DFT results

Compound  System  Functional  Remark  Result
the gas-phase reaction BH2(NEt2) → BH2(NHEt) + C2H4  -  PBE0-D3(BJ)  not checked against measurements  reaction enthalpy at 298 K 90.2 kJ/mol; reaction entropy at 298 K and 1 bar 169 J/(mol K)
gas-phase reaction CoCp(CO) + Si(CH3)(OSiH3)3 → Co(Si(OSiH3)3)(CH3)Cp(CO)  second reactant: a molecular model of a methyl; surface modeled: a low-k organosilicate  PBE0-D3(BJ)//ωB97X-D3(BJ)  not checked against measurements; a species has a lower, rearranged form; a species is a high-lying singlet, not what would really form  reaction enthalpy at 298 K 7.9 kJ/mol
homogeneous gas reaction in which SnCl₄ and SiH₂Cl₂ swap ligands to yield SnHCl₃ and SiHCl₃  -  PBE0-D3(BJ)//ωB97X-D3(BJ)  not checked against measurements  reaction enthalpy at 298 K -25.6 kJ/mol
gas-phase reaction TeH(CF3) → Te + CHF3  -  PBE0-D3(BJ)  not checked against measurements; spin-orbit coupling is treated only roughly  reaction enthalpy at 298 K 51.0 kJ/mol; reaction entropy at 298 K and 1 bar 109 J/(mol K)
addition channel of the gas-phase VOCl₃ + H₂ reaction leading to VH(OH)Cl₃  -  PBE0-D3(BJ)//ωB97X-D3(BJ)  not checked against measurements  reaction enthalpy at 298 K 96.6 kJ/mol
gas-phase reaction Mg(NEtMe)2 + NH3 → Mg(NH2)(NEtMe) + HNEtMe  -  CCSD(T)//PBE0-D3(BJ)  not checked against measurements  reaction enthalpy at 298 K -1.2 kJ/mol
the gas-phase reaction CH3N(CH3)CHCH2 → CH3N(CH2)CHCH2 + H  -  r²SCAN+rVV10//PBE0-D3(BJ)  not checked against measurements  reaction enthalpy at 298 K 356.6 kJ/mol
gas-phase reaction GaMe2(NEt2) → GaMe2(NHEt) + C2H4  -  CCSD(T)//PBE0-D3(BJ)  not checked against measurements  reaction enthalpy at 298 K 71.7 kJ/mol